Simulation summary

Q: What does r2SCAN give for rhombohedral hafnium carbide Hf₄C₃ (112̄0) [R3̄m, rhombohedral] (6.5 Å film)?
A: The average nearest-neighbor distance ⟨d_NN⟩ is 2.145 Å, the geometric slab thickness excluding atomic radii is 4.786 Å and the shortest interatomic distance is 2.096 Å.

Task: estimate the PBEsol result for rhombohedral intermetallic TaCo₂Ni [R3̄m, rhombohedral].
Answer: DOS within ~0.4 eV of E_F 0.841 states/eV per atom, modulus of rigidity (Hill average) 127.8 GPa, Hill Young's modulus E_H 330.6 GPa, elastic stiffness constant C11 445.5 GPa, elastic stiffness constant C12 184.4 GPa and elastic stiffness constant C13 163.4 GPa

Q: What does optB88-vdW give for Ir replacing Hf (Ir_{Hf}) in monoclinic hafnium sulfide HfS₃ [P2₁/m, monoclinic] (25% Ir)?
A: The M_tot per cell is 1 Bohr magnetons and the highest spin moment of any atom is 0.381 Bohr magnetons.

Q: What does r2SCAN give for Ti3Nb13 [Amm2]?
A: The lattice parameter a is 6.591 Å, the lattice parameter b is 9.304 Å and the c-axis length is 9.313 Å.

Q: What does r2SCAN give for Sn replacing Mg (Sn_{Mg}) in tetragonal intermetallic MgIn₈ [I4/mmm, tetragonal] (1 in 4)?
A: The lattice parameter a is 9.735 Å, the c-axis length is 4.900 Å, the average distance from the dopant site to its 12 nearest neighbors is 3.321 Å and the change in cell volume per atom is 1.078 %.

Q: What does HSE12s give for monoclinic intermetallic Pd₆Au₂Ag (100) [C2/m, monoclinic] (8.4 Å film) (remark: doubtful: it includes the strain energy of another functional's geometry)?
A: The E_surf is 1.44 J/m^2.

Task: estimate the HSE06 result for a neutral Pd vacancy (12-fold site) in CrPd5P [P4/mmm] (28-atom cell).
Answer: DOS within ~0.4 eV of E_F 0.318 states/eV per atom, spin polarization around the Fermi energy 38.97 %, M_tot per cell 15.14 Bohr magnetons and highest spin moment of any atom 3.711 Bohr magnetons

Q: What does TASK give for rhombohedral magnesium lead tin sulfide Mg₂Pb₂SnS₅ (112̄0) [R3̄m, rhombohedral] (7.9 Å film)?
A: The conduction band minimum below the vacuum level is 2.39 eV.

Task: estimate the HSE06 result for the (11-20) surface of RbBrF2 [R-3m] (9.1 Å film).
Answer: theoretical E_g^dir 4.749 eV

Q: What does PBEsol give for the (11-20) surface of Ce2In [P63/mmc] (10.7 Å film)?
A: The E_surf is 0.87 J/m^2.

Q: What does r2SCAN give for Bi replacing Sn (Bi_{Sn}) (4-fold site) in orthorhombic intermetallic SrPdAuSn₂ [Cmme, orthorhombic] (1 in 12)?
A: The DOS within ~0.4 eV of E_F is 0.414 states/eV per atom.

Task: estimate the LDA result for TaSnS2Se2 [P-3m1].
Answer: DOS within ~0.4 eV of E_F 0.306 states/eV per atom